r2SCAN gives a fluorine atom occupying an oxygen lattice site complexed with an yttrium atom occupying a hafnium lattice site in baddeleyite-type hafnium(IV) oxide (charge 0, on the O site with 3 Hf at 2.04 to 2.14 Å, atom: Y with 6 O at 2.15 to 2.33 Å and 1 F at 2.24 Å, part of the defect) a ground-state partial charge on yttrium from Bader analysis of 2.24 e. r2SCAN predicts that an extra Y atom in amorphous W39Si23N38 (relaxed from the largest voids, mean over sites) (remark: a learned potential made the glass) has a Bader charge of Y at its equilibrium site of 1.95 e, a Bader volume of Y at its equilibrium site of 13.3 Å³, an Y magmom, relaxed site of 0 Bohr magnetons and a d_min(Y–X) at rest, X = any neighbouring atom of 2.25 angstrom. r2SCAN predicts that Y migration by the vacancy mechanism in ZrC [Fm-3m] (on Zr's site, paired with a vacancy of Zr) has a net Bader charge of the Y atom in the transition state of 1.67 e, a μ(Y) at the transition state of 0.08 Bohr magnetons, a V_rel (saddle point) of 11.3 Å³ and a d_min(Y-C) at the TS of 2.34 angstrom. r2SCAN predicts that a fluorine atom occupying an oxygen lattice site complexed with a nitrogen atom occupying an oxygen lattice site in bixbyite yttrium sesquioxide (q = 0) has an Y Bader charge averaged over 2 atoms located 1.8 Å from the center of the defect of 2.15 e, a net Bader charge of one oxygen atom located 2.8 Å from the centre of the defect of -1.47 e, a net Bader charge of one oxygen atom located 2.9 Å from the centre of the defect of -1.47 e, a net Bader charge of one oxygen atom located 3.0 Å from the centre of the defect of -1.47 e, a net Bader charge of one oxygen atom located 3.1 Å from the centre of the defect of -1.46 e and a net Bader charge of one yttrium atom located 3.2 Å from the centre of the defect of 2.21 e.